DFT results

formula; symmetry; experiment; method; result
o-MnYO₃; -; MnYO3 (hexagonal, P63cm): density 5.14 g/cm³ (single crystal); r2SCAN+U+rVV10; "density 5.65 g/cm^3; decomposition energy ΔE_d (compound minus competing phases) -37 meV/atom"
TlB₃O₅; P2₁2₁2₁; -; r2SCAN+rVV10; "density 4.97 g/cm^3; decomposition energy ΔE_d (compound minus competing phases) 9 meV/atom; crystal binding energy relative to isolated atoms 6.31 eV per atom"